Computed values

- PdIr2Ba [R3m, No. 160]: MACE-MPA-0 (machine-learned potential) bulk modulus B 76 GPa